First-principles data

PBEsol run on Hf3TaSe8, neutral Se vacancy (site 4 of 4) in a sheet, 36-atom cell finished: workfunction = 5.01 eV